Calculated properties

When Be2Mg3SSe4 (I-4m2) is calculated with GW (G0W0 from r2SCAN), the calculated direct gap E_g,dir is 4.382 eV.